Simulation summary

Within r²SCAN+rVV10, GeH3BCl5PSi (P21/m) (at 1 GPa) is found to have a computed minimum direct band gap of 3.172 eV.
Within DFT (PBEsol), HPS<sub>5</sub>Zn<sub>2</sub> (P-1, #2) is found to have a cell volume per atom of 19.6 Å³ per atom.